Simulation summary

hexagonal BN, H$_{\mathrm{i}}$-Vac$_{\mathrm{N}}$ associate, at the measured lattice, charge -1, spin 1/2, about Cs symmetry, nucleus: B with 3 N at 1.42 to 1.46 Å, 2.62 Å from the atom with the most spin, mean of 2 alike
functional: HSE06 hybrid DFT
remark: in a test radical the isotropic part was over 25% off the all-electron value
isotropic hyperfine parameter a for ¹¹B: 1.50 MHz
¹¹B anisotropic hyperfine constant b (A∥ = a + 2b): 1.13 MHz